Simulation summary

Mo₂NbTa₂C₅ (I4/mmm, #139), -3% (001) biaxial strain by PBE => average DOS within approximately ±0.2 eV of the Fermi level 0.351 states/eV per atom, E(ε) − E(0) 55.00 meV/atom, mean biaxial stress (tension positive) -28.49 GPa
δ-SnAu, applied [0001]–[112̄0] shear of +1.5% by PBEsol => average DOS within approximately ±0.2 eV of the Fermi level 0.319 states/eV per atom, average band velocity magnitude at EF 11.37 10⁵ m/s, E(ε) − E(0) 0.407 meV/atom, τ_shear 0.408 GPa
AlInTe₃ (Cm, #8) by r²SCAN+D4 => average DOS within approximately ±0.2 eV of the Fermi level 0.215 states/eV per atom
Pt₄TiBa (F4̄3m, #216) by PBE (remark: doubtful) => average DOS within approximately ±0.2 eV of the Fermi level 0.826 states/eV per atom